[r2SCAN+rVV10] Ruddlesden-Popper Sr3Ti2O7 with 4 Sr replaced by Pb per 2 formula units, lowest arrangement found, stress-free, space group C2/m (remark: not checked against measurements; functionals give different space groups): relative contribution of O orbitals to the VB edge = 0.76, relative contribution of Pb orbitals to the VB edge = 0.22, titanium character of the conduction-band-edge states = 0.92, oxygen character of the conduction-band-edge states = 0.06
[DD-PBE0 on HSE06 geometries] 4H-SiC (P63mc), N on C's site next to interstitial F, 4H polytype, charge +1, spin 1/2, on the quasi-cubic site of C, about Cs symmetry, nucleus: C with 4 Si at 1.87 to 1.91 Å, 2.55 Å from the atom with the most spin, mean of 2 alike (remark: this charge is never the stable one): carbon-13 contact hyperfine coupling = 23.1 MHz, anisotropic ¹³C HFC A_aniso (A∥ = A_iso + 2A_aniso) = 8.46 MHz, Voronoi spin population of the atom = 0.075 electrons